First-principles data

Pt6AgSn (No. 123), lithium-for-silver substitution, 1/4 substitution | PET-MAD-S 1.6 (machine-learned potential) | substitution energy E_sub: -1.52 eV